First-principles data

When hexagonal TaFe$_3$ (P6$_3$/mmc) is calculated with DFT (r2SCAN), the magnetization M is 1.43 μB per atom.
We ran r2SCAN+U on tetragonal BeCoSiO$_4$ (I$\bar{4}$) and found that its cell volume per atom is 10.4 Å3/atom.
When tetragonal ScMnGe (P4/nmm) is calculated with DFT (r2SCAN), the magnetization M is 0.00 μB per atom.
We ran r2SCAN+D4 on monoclinic (C$_4$H$_8$O$_2$)(Br$_2$)$_2$ (C2/m) and found that its cell volume per atom is 18.1 Å3/atom.
We ran DFT (r2SCAN) on BeGeN2 (P41212) and found that its magnetization M is 0.00 μB per atom.
We ran r2SCAN+D4 on hexagonal germanium monotelluride (P6$_3$/mmc) and found that its heat of formation is 0.06 eV/atom. Experiment gives GeTe (R3m) a formation enthalpy of -33.5 kJ/mol.
When cubic Ti$_6$CoRh (Pm$\bar{3}$) is calculated with DFT-PBE, the crystal density is 6.06 g/cm³, the E$_{compound}$ − E$_{competing}$ phases is 67 meV atom⁻¹, the energy of cohesion is 5.58 eV/atom and the density of states at the Fermi energy is 1.58 per eV per atom.
When monoclinic Ho$_2$SeS$_2$ (C2) is calculated with DFT (r2SCAN), the cell volume per atom is 25.9 Å3/atom.
When monoclinic calcium metaborate (C2) is calculated with hybrid DFT (HSE06), the calculated bandgap energy is 8.10 eV.
We ran r2SCAN+U on LiV2F6 (P312) and found that its crystal density is 3.79 g/cm³ and its E$_{compound}$ − E$_{competing}$ phases is 17 meV atom⁻¹.
We ran r2SCAN+rVV10 on Cu2IO6 (P2/m) and found that its crystal density is 6.03 g/cm³, its E$_{compound}$ − E$_{competing}$ phases is 54 meV atom⁻¹ and its energy of cohesion is 3.44 eV/atom.
When orthorhombic Ba$_4$MnO$_5$ (Pmmn) is calculated with r2SCAN+U, the highest magnetic moment on any atom is 4.00 Bohr magnetons, the saturation magnetisation μ_0M_s is 0.00 T and the lowest energy among non-FM spin configurations, referenced to FM is -47 meV per magnetic atom.